First-principles data

Compound & Symmetry & Method & G [GPa] & Elastic modulus (E) [GPa] \\
\hline
LiBa3RuMoO9 & P-3m1 & r2SCAN+U+rVV10 & 46 & 119 \\
lithium strontium phosphide (LiSrP) & P-6m2 & r²SCAN & 32 & 78 \\
Sc2Fe intermetallic & P-1 & r²SCAN & 29 & 76 \\
LiAg3Hg2Ge2Te8 & P-4 & r2SCAN+rVV10 & 13 & 35 \\
copper osmium oxide (CuOsO3) & C2/m & r2SCAN+U & 15 & 44 \\
FePd2Au & P4/mmm & r²SCAN & 66 & 176 \\
NaCaMgAlSi4O12 & C2 & r²SCAN & 81 & 201 \\
lithium manganese carbide (Li3MnC) & P4/nmm & r²SCAN & 25 & 65 \\
TiCrGe & P-62m & r²SCAN & 88 & 212 \\
Pd4Ag2Hg8Cd4S3 & P-4m2 & r2SCAN+rVV10 & 15.9 & 44.6 \\
VCoRhSn intermetallic & F-43m & r²SCAN & 62 & 167 \\
Bi4As2Te3 & P-3m1 & r2SCAN+D4 & 24 & 58 \\